Task: estimate the HISS+SOC result for the (11-20) surface of sodium strontium oxide Na2SrO2 (P-3m1) (thickness t = 11.2 Å).
Answer: EA 1.13 eV

Task: estimate the r²SCAN result for the (100) surface of Li5CuO4 (P-1) (6.6 Å film).
Answer: EA 2.87 eV

Q: What does r²SCAN+D3(BJ)+SOC give for the (100) surface of rubidium gold selenide RbAuSe (Cmcm) (thickness t = 13.5 Å)?
A: The EA is 2.33 eV.

Task: estimate the r²SCAN result for the (0001) surface of neptunium chloride NpCl3 (P6_3/m) (thickness t = 4.2 Å).
Answer: EA 3.56 eV

Task: estimate the GGA-PBEsol result for the (11-20) surface of Cd2Zn2S3Se (R3m) (10.0 Å film).
Answer: EA 4.18 eV

Q: What does HISS give for the (110) surface of In2PSb (I-42d) (thickness t = 6.6 Å)?
A: The EA is 4.38 eV.

Q: What does r²SCAN+D3(BJ) give for a free-standing 2D crystal of lutetium indium iodide LuInI6 (C2) (layer number N = 1)?
A: The EA is 4.53 eV.

Task: estimate the HSEsol result for the (11-20) surface of magnesium lead tin selenide MgPbSnSe3 (P3m1) (thickness t = 6.2 Å).
Answer: EA 4.02 eV

Task: estimate the HISS result for the (001) surface of indium cadmium bromide InCdBr3 (Pnma) (thickness t = 15.1 Å).
Answer: EA 3.47 eV

Task: estimate the LDA result for the (11-20) surface of KRhSe2 (P-3m1) (9.6 Å film).
Answer: EA 3.69 eV

Task: estimate the r²SCAN result for the (001) surface of CsKO (C2/m) (20.3 Å film).
Answer: EA 0.84 eV

Task: estimate the r²SCAN result for the (100) surface of beryllium copper bromide BeCu2Br4 (I-42m) (thickness t = 11.2 Å).
Answer: EA 3.12 eV